DFT results

- hexagonal MoC in No. 187, Cd impurity, rich limits from the elemental reference phases or the onset of spontaneous vacancy formation, neglecting secondary compound phases: RPBE on r2SCAN geometries (remark: not checked against measurements) activation energy for interstitial diffusion at equilibrium under Mo-rich conditions, referenced to the most stable site 8.35 eV, activation energy for interstitial diffusion at equilibrium under C-rich conditions, referenced to the most stable site 8.72 eV